Calculated properties

Formula, Symmetry, Case, observed, Theory, Remark, Result
WO3, P-421m, "Bi substituting for W, 1 in 8", undoped WO3 (monoclinic): band gap 2.6 eV (approximate value), DFT-r2SCAN, doubtful, calculated max. energy gap near EF 1.746 eV
SrCu2As2 (strontium copper arsenide), -, "(100) film, about 11 Å thick (on the ordered crystal's own axes), with Pd for the outermost Cu", -, HISS, -, mean density of states in a window of roughly ±0.2 eV centred on EF 0.285 states/eV per atom
Ag-Cu-Al compound Ag3Cu2Al3, "R3m, #160", "(11-20) surface plane, 5.7 Å film", -, DFT-r2SCAN, -, electron work function 4.16 eV
Si3C, "Cmcm, #63", "neutral O_i, 32-atom cell, C-rich", -, DFT-PBEsol, -, ΔEf -3.08 eV
YScTa2Ir4Sb2P2, Pm, -, -, PET-OMAD-S (machine-learned potential), -, mean atomic volume 19.2 Å^3/atom
Y6As5S, C2/m, "La substituting for Y (site 2 of 2), 1 in 18", -, DFT-PBEsol, -, cell parameter a 7.019 Å; unit-cell parameter b 12.14 Å; unit cell dimension c 7.018 Å; ⟨d⟩ from the doped site to its 6 NNs 2.928 Å; ΔV/V (per-atom volumes) 1.140 %
CdSbSe2I, "C2/m, #12", -, -, DFT-r2SCAN, -, harmonic mean of the directional hole effective masses 0.850 m0
pyrite-type ZnO2(001) surface, -, 9.8 Å film, -, DFT-r2SCAN, -, electron affinity (EA) 3.00 eV
Ir-Co compound Ir3Co, "Imm2, #44", "(100) surface plane, 5.4 Å film", -, BEEF-vdW, -, mean density of states in a window of roughly ±0.2 eV centred on EF 1.603 states/eV per atom; spin polarization near EF -11.93 %; largest local spin magnetic moment μ_spin 1.778 Bohr magnetons
Sr3PdSn3Bi2, P-62m, "(10-10) surface, 21.2 Å film", -, BEEF-vdW, -, electron work function 3.16 eV
Sn5PbSiO8, "P-4m2, #115", middle pair, -, DFT-PBEsol, "doubtful: the cells may differ in a second way, such as a distortion that only some of them made, so their differences needn't come from the stated change", pair interaction energy (negative = attractive) 0.042 eV
PdSnF6 (palladium tin fluoride), "P-31c, #163", -, -, optB88-vdW, -, mean density of states in a window of roughly ±0.4 eV centred on EF 0.619 states/eV per atom
tungstenite (WS2), "P63/mmc, #194", "Mg_W, 1 in 8", -, HSE06+D3(BJ), "doubtful: the moment doesn't fit the electron count, so bands are partly filled on this k-mesh", calculated energy of the lowest unoccupied state relative to the highest occupied state 0.000 eV; total magnetization of the cell 1 Bohr magnetons; largest local spin magnetic moment μ_spin 0.258 Bohr magnetons
rhombohedral LaCuO3, -, "Co_Cu, 1 in 8", -, DFT-r2SCAN, -, cell parameter a 5.502 Å; unit cell dimension c 13.16 Å; ⟨d⟩ from the doped site to its 6 NNs 1.929 Å; ΔV/V (per-atom volumes) 0.397 %
RbKMgH4 (rubidium potassium magnesium hydride), "I4mm, #107", -, -, DFT (LDA), doubtful: it includes the strain energy of another functional's geometry, formation energy -0.45 eV per atom
LaVOSe2, C2/m, -, -, DFT-PBEsol, -, mean density of states in a window of roughly ±0.4 eV centred on EF 0.589 states/eV per atom; spin polarization near EF 92.47 %; largest local spin magnetic moment μ_spin 1.893 Bohr magnetons
Ba2Mg3In4Al, P-4m2, "Cd substituting for In (site 3 of 3), 1 in 16", -, DFT (LDA), -, mean density of states in a window of roughly ±0.4 eV centred on EF 0.461 states/eV per atom
Ba-Ca compound Ba2Ca7, "P-31m, #162", -, -, optB88-vdW, -, mean density of states in a window of roughly ±0.4 eV centred on EF 1.401 states/eV per atom
Sn6Ge5Si, "P3m1, #156", "neutral V_Ge (site 2 of 5), 36-atom cell, from the pure elements", -, PET-MAD-S 1.6 (machine-learned potential), -, ΔEf 0.50 eV
Zr-Ti-Ir compound ZrTi4Ir, "C2/m, #12", "(010) surface plane, 9.0 Å film", -, HSE12, doubtful: it includes the strain energy of another functional's geometry, surface energy 2.04 J/m²
Co-Pt-Ni compound CoPtNi6, "P-6m2, #187", "neutral V_Ni (site 1 of 2), 24-atom cell", -, DFT-r2SCAN, -, mean density of states in a window of roughly ±0.4 eV centred on EF 1.221 states/eV per atom; spin polarization near EF -74.03 %; total magnetization of the cell 19.99 Bohr magnetons; largest local spin magnetic moment μ_spin 2.152 Bohr magnetons
trirutile Ta2VO6, -, -, -, r2SCAN-L, not the ground state, calculated energy of the lowest unoccupied state relative to the highest occupied state 0.190 eV
MgZn2Te3 (magnesium zinc telluride), "Cmc21, #36", "(110) surface plane, 12.8 Å film", -, N12, -, electron affinity (EA) 3.21 eV
ZrV2O7 (zirconium vanadium oxide), "Pa-3, #205", "Hf_V, 1 in 8", -, DFT-PBEsol, -, total magnetization of the cell 1 Bohr magnetons; largest local spin magnetic moment μ_spin 0.080 Bohr magnetons
Ca-Sc-Pt-Al compound CaScPt2Al, "I-4m2, #119", -, -, DFT-PBEsol, -, formation energy -1.00 eV per atom
Zr3N2, R3m, -, -, DFT-HSE06, doubtful: it includes the strain energy of another functional's geometry, formation energy -1.45 eV per atom
La2Cu2O5 (lanthanum copper oxide), "Pbam, #55", "Ba_La, 1 in 8", -, r2SCAN+SOC, -, mean density of states in a window of roughly ±0.4 eV centred on EF 0.229 states/eV per atom
SrNa2SeS, "C2/m, #12", -, -, PBEsol+D3(BJ), -, conduction-band effective mass 0.24 m0
SrO2, Cmcm, "(100) surface, 7.7 Å film", -, DFT-PBEsol, -, calculated min. direct gap 2.489 eV
Hf-Fe-Pd compound Hf5Fe4Pd, "P4/mmm, #123", "(101) surface plane, 9.1 Å film", -, DFT-r2SCAN, -, surface energy 2.74 J/m²
Ta-Nb-Sn compound TaNb14Sn, "P4/mmm, #123", "neutral V_Nb (site 2 of 5), 32-atom cell, from the pure elements", -, r2SCAN+SOC, doubtful: it includes the strain energy of another functional's geometry, ΔEf 2.31 eV
La4AlSn3, Pmm2, "neutral La vacancy (next to 7 Sn), 32-atom cell", -, DFT-r2SCAN, -, mean outward NN displacement Δr around the defect -0.006 Å; largest displacement of a host atom 0.098 Å